trigonal In4 S2 Se1 Te1 (space group P3m1) was studied in r²SCAN+D3(BJ)-ATM, where its direction-averaged hole mass m$_{h}$ (harmonic mean) equals 0.355 m_e, its G$_{Hill}$ equals 14.90 GPa, its aggregate Young's modulus Y (VRH) equals 37.53 GPa, its stiffness matrix element C11 equals 70.18 GPa, its stiffness matrix element C12 equals 23.31 GPa and its stiffness matrix element C13 equals 11.35 GPa.

tetragonal S2 Se2 Te1 Zn5 (space group I-4m2) was studied in PBE+D3(BJ) (remark: doubtful: it includes the strain energy of another functional's geometry), where its E$_{f}$ equals -0.7 eV per atom.

Within DFT (PBEsol), the trigonal Co1 Cu3 Sn4 (10-10) surface (space group P-3m1) (7.0 Å thick film) is found to have an average nearest-neighbor distance of 2.535 angstrom, an extent of the slab's atomic coordinates along the surface normal of 5.479 angstrom and a shortest interatomic contact of 2.487 angstrom.

Within DFT (PBE), trigonal As2 B6 N3 P1 (space group P31m) is found to have a formation energy referenced to the P3m1 phases of B$_{2}$NP and B$_{2}$NAs of -0.084 meV atom⁻¹.

the fcc metallic lithium (110) surface (6.1 Å thick film) was studied in r2SCAN meta-GGA, where its surface energy per unit area equals 0.5 J/m2.

Within HSE06 hybrid DFT, a two-dimensional crystal of S1 Te1 W1 is found to have a calculated bandgap of 1.7 eV.

$\mathrm{Sb_{Te}}$ in rhombohedral Pt1 Te1 (space group R-3m) (25% Sb doping) was studied in PBE+D3(BJ), where its average DOS within approximately ±0.4 eV of the Fermi level equals 0.487 states/eV per atom.

Within DFT (PBE), orthorhombic In1 N4 Sc2 Y1 (space group Pmm2) is found to have an electron effective mass m* of 0.26 m_e.

A (010)-oriented surface of orthorhombic aluminium niobate (AlNbO$_{4}$) (space group Pbcn) (16.9 Å thick film) was studied in DFT (PBEsol), where its ionisation energy equals 6.8 eV.

Within DFT (PBEsol), $\mathrm{O_{N}}$ (next to 3 Nb, 2 Ta and 1 Zr) in orthorhombic N6 Nb3 Ta2 Zr1 (space group Amm2) (8.33% O doping) is found to have an average DOS within approximately ±0.4 eV of the Fermi level of 0.250 states/eV per atom.

Within DFT-LDA, $\mathrm{As_{Te}}$ in hexagonal Se1 Te1 W1 (space group P6$_{3}$mc) (site fraction 1/8) (remark: doubtful: it includes the strain energy of another functional's geometry) is found to have a ΔE$_{sub}$ of 0.5 eV.

Neutral $\mathrm{V_{Se}}$ (site 3 of 5) in monoclinic Pb5 Se8 Sn3 (space group P2/m) (cell size N$_{atoms}$ = 32) was studied in DFT (PBEsol), where its mean outward NN displacement Δr around the defect equals -0.092 angstrom and its maximum host-atom displacement equals 0.350 angstrom.

Within RPBE, a (001)-oriented surface of tetragonal tantalum disilicide (TaSi$_{2}$) (space group I4/mmm) (12.2 Å thick film) is found to have a surface energy per unit area of 1.7 J/m2.

The (100) surface of GeSc2SeTe3 (space group Imm2) (8.6 Å film) was studied in DFT (PBEsol), where its electron affinity (EA) equals 4.3 eV.

Within DFT (PBE), neutral $\mathrm{V_{Zr}}$ in a sheet of Se6 Ti1 Zr2 (cell size N$_{atoms}$ = 36) is found to have a separation of the outermost nuclei along the surface normal of 3.172 angstrom, a mean outward NN displacement Δr around the defect of -0.027 angstrom and a maximum host-atom displacement of 0.111 angstrom.

the trigonal Al1 Si2 Sr1 Zn1 (11-20) surface (space group P3m1) (8.3 Å thick film) was studied in DFT (PBE), where its work function equals 4.0 eV.